{"formula": "rhombohedral CaMgTi2O6", "sg": "#146", "case": "point defect Ag_{Mg}, 1/4 substitution", "xc": "PBEsol+U", "cell spin magnetic moment [Bohr magnetons]": 0.999, "maximum local spin moment [Bohr magnetons]": 0.400}
{"formula": "α-PbO2", "sg": "Pbcn", "case": "Fe substituting for Pb, 12.5% Fe", "xc": "MS1", "remark": "doubtful: the moment doesn't fit the electron count, so bands are partly filled on this k-mesh", "cell spin magnetic moment [Bohr magnetons]": 2.344, "maximum local spin moment [Bohr magnetons]": 1.816}
{"formula": "tetragonal Ru2Ge3", "sg": "#116", "case": "point defect Mo_{Ge} (5-fold site), with 8.33% molybdenum", "xc": "MVS", "cell spin magnetic moment [Bohr magnetons]": 2.005, "maximum local spin moment [Bohr magnetons]": 1.267}
{"formula": "monoclinic Y2O3", "sg": "#12", "case": "point defect Ge_{O} (site 3 of 5), 1/27 substitution", "xc": "DFT-LDA", "cell spin magnetic moment [Bohr magnetons]": 2, "maximum local spin moment [Bohr magnetons]": 0.541}